Within transition-state theory on ωB97M-V//r²SCAN+rVV10, the reaction OH* + EtSH → SEt* + H2O (EtSH = ethanethiol) on a-SiO2 (4.1 OH/nm²) (10 Pa gas pressure, 1.45 nm² cell) (remark: r2SCAN+rVV10 missed its lab check on sticking probabilities; one patch of a glass that a learned potential made; the slab has a lower form) is found to have a log10 of net reaction events per site per second at 150 °C, disregarding competing reactions of -14.4, a log10 of net reaction events per site per second at 250 °C, disregarding competing reactions of -11.7, a log10 of net reaction events per site per second at 350 °C, disregarding competing reactions of -9.9 and a log10 of net reaction events per site per second at 450 °C, disregarding competing reactions of -8.6.

Within transition-state theory on rev-vdW-DF2//r²SCAN+rVV10, the reaction RuO4 → RuO4* (in which the surface's Si-N bond parts) at a full inhibitor layer of butylamine (bound by BuNH2 → C4H11N*; 1.7 per nm²), less one molecule per cell, on amorphous Si3N4 with 4.3 NH2 and 4.3 NH per nm² (1.16 nm² cell, gas at 10 Pa) (remark: not checked against measurements; a lower path may exist; from a constrained structure, not a true saddle; its edge-sharing tetrahedra may be unusually reactive; one patch of a glass that a learned potential made; other bonds change too; the adsorbed precursor is ionized, so this holds only at about one per cell; the slab has a lower form; with estimated vibrations) is found to have a log10 of net reaction events per site per second at 150 °C, disregarding competing reactions of -20.2, a log10 of net reaction events per site per second at 250 °C, disregarding competing reactions of -16.2 and a log10 of net reaction events per site per second at 350 °C, disregarding competing reactions of -13.4.

Within transition-state theory on optB88-vdW//r²SCAN+rVV10, the reaction HfCl4 → HfCl3* + Cl* at a full inhibitor layer of methanesulfonic acid (bound by MeSO3H → CH3SO3* + ½ H2; 6.1 per nm²) on pristine W(110) (10 Pa gas pressure, 1.48 nm² cell) (remark: not checked against measurements; a product has no bond to the surface, and might desorb; an inhibitor lifts off the surface, over an unknown barrier; from a constrained structure, not a true saddle; includes a rearrangement of the surface; the inhibitors move aside, over an unknown barrier; the product can fall back, so it assumes a further step that takes 1 s; with estimated vibrations) is found to have a log10 of net reaction events per site per second at 150 °C, disregarding competing reactions of 0.7, a log10 of net reaction events per site per second at 250 °C, disregarding competing reactions of -2.1 and a log10 of net reaction events per site per second at 350 °C, disregarding competing reactions of -4.0.

The reaction [C6H5N]H* + HfCpCl3 → [C6H5N]Hf(C5H5)Cl2* + HCl (HfCpCl3 = trichloro(cyclopentadienyl)hafnium) at a full inhibitor layer of aniline (bound by aniline → C6H6N* + ½ H2; 1.9 per nm²) on pristine Ru(0001) (10 Pa gas pressure, 1.57 nm² cell) was studied in transition-state theory on optB88-vdW//r²SCAN+rVV10 (remark: not checked against measurements; a higher saddle may lie on the way; from a constrained structure, not a true saddle; other bonds change too; the true top may be higher; with estimated vibrations), where its log10 of net reaction events per site per second at 150 °C, disregarding competing reactions equals -7.7, its log10 of net reaction events per site per second at 250 °C, disregarding competing reactions equals -3.7 and its log10 of net reaction events per site per second at 350 °C, disregarding competing reactions equals -1.0.

The reaction O-[C3H9Si]* + GaMe3 → O-GaMe2* + [C3H9Si]Me (GaMe3 = trimethylgallium) at a full inhibitor layer of (dimethylamino)trimethylsilane (bound by SiMe3(NMe2) + H* → SiC3H9* + C2H7N; 2.7 per nm²) on a-Al2O3 (7.2 OH/nm²) (10 Pa gas pressure, 1.11 nm² cell) was studied in transition-state theory on ωB97M-V//r²SCAN+rVV10 (remark: not checked against measurements; one patch of a glass that a learned potential made; the slab has a lower form; with estimated vibrations), where its log10 of net reaction events per site per second at 150 °C, disregarding competing reactions equals -15.8, its log10 of net reaction events per site per second at 250 °C, disregarding competing reactions equals -13.1 and its log10 of net reaction events per site per second at 350 °C, disregarding competing reactions equals -11.3.